Computed values

| Formula | Space group | Case | Theory | Substitution energy [eV] |
|---|---|---|---|---|
| Bi2Sc3Se | C2/m, no. 12 | Pb replacing Bi (Pb_Bi) (site 2 of 3), 1-in-12 replacement | DFT (r2SCAN) | 0.4 |